First-principles data

Compound & Symmetry & Case & Method & D(E) averaged from about 0.2 eV below to about 0.2 eV above EF [states/eV per atom] \\
\hline
α-Ti & P63/mmc & +0.5% uniaxial strain along [1-100] & WC & 1.101 \\